With r2SCAN on HSE06 geometries, we obtain for Ca on Zr's site next to Cl on O's site in monoclinic ZrO2 (P21/c) (charge 0, spin 1/2, on the O site with 3 Zr at a mean 2.09 Å, about C1 symmetry, nucleus: Zr with 7 O at 2.06 to 2.24 Å, 2.22 Å from the atom with the most spin) (remark: this charge is never the stable one) an e²qQ/h (⁹¹Zr) of -27.4 MHz and an integrated spin magnetization in the atom's Voronoi volume of -0.010 electrons.